CdPbS2 (space group P4/mmm, #123) by HSE06 → computed band-gap energy 0.00 eV
CaPd2P2 (space group P2/m), Zr substituting for Ca, 1 in 6 by r2SCAN → electronic density of states near the Fermi level (within about 0.4 eV) 0.387 states/eV per atom